Ti3In2, (10-11) film, about 8 Å thick ({411} on the underlying cubic axes), with Cd for the outermost In by PBEsol+SOC => work function 4.13 eV
Ti3WSi8 (space group C222), neutral Ti vacancy (site 1 of 2), 24-atom cell, from the pure elements by HSE06 (remark: doubtful: it includes the strain energy of another functional's geometry) => defect formation energy 3.71 eV
BiPdYb (space group F-43m, #216), (110) surface, 9.4 Å slab by HSE06 => theoretical band gap 0.00 eV
Co4Ca4BC3 (space group I4mm, #107) by SevenNet-0 (machine-learned potential) => energy of formation -0.17 eV per atom
V3ZrC4 (space group R-3m, #166) by HSE06 => density of states within about 0.4 eV of the Fermi level 0.362 states/eV per atom
Ga5Ge (space group Cmmm, #65) by PBEsol => volume 17.9 Å³ per atom
CrClBr2 (space group C2/m, #12), free-standing 2D crystal, 1 monolayer by LDA => net moment 0.75 μB per atom
Al4Co5W (space group P4/mmm, #123), (110) surface, 3.9 Å slab by r²SCAN => density of states within about 0.2 eV of the Fermi level 0.437 states/eV per atom, spin polarisation near the Fermi level -0.07 %, largest spin moment on one atom 1.666 μB
PdIrLa2 (space group P4/mmm, #123), (110) surface, 10.1 Å slab by PBEsol => density of states within about 0.2 eV of the Fermi level 0.625 states/eV per atom
IrV2WO8 (space group Imm2, #44) by PBEsol+DMFT => largest lasting moment of a d shell in the paramagnet 1.899 μB, largest instantaneous moment of a d shell 2.204 μB
Fe13Co2Pt (space group P4/mmm) by EAM (force field) => bulk modulus 191 GPa
MnLi2TeO6 (space group R3, #146), Se_{Te}, site fraction 1/4 by PBEsol => net spin moment of the cell 12 μB, largest spin moment on one atom 2.449 μB